Calculations on a surface Zn atom (bonded to 3 O, and to O of the adsorbate; level with the adsorbate-free surface's top heavy atom) beside the adsorbed product of the step AlMe2(OiPr) → AlMe(OiPr)* + Me* on adsorbate-free wurtzite-type ZnO(10-10) (adsorbate coverage of 0.75 per nm²) with HSE06 ΔSCF on r²SCAN+rVV10 geometries (remark: its lab check passed, but had no case like this; its calibration, in a metal, may not carry over; the product may have lower forms) yield a core-level Zn 2p3/2 binding energy (from the vacuum level of the adsorbate-free surface, calibrated to one measured line) of 1026.28 eV.